Simulation summary

At the DFT-r2SCAN level, the (112) surface of Mg2Ga4Sn [I4/mmm] shows a surface energy γ of 0.75 J/m2.
According to DFT-r2SCAN, the (001) face of TiRhPt6BeSi [No. 44] has a surface energy γ of 1.82 J/m2.